Computed values

r2SCAN meta-GGA predicts that Rb4ZnH6 (No. 8) has an effective mass of electrons of 1.40 m_0. r²SCAN+rVV10 gives CHKN2 (No. 19) an effective mass of electrons of 0.64 m_0.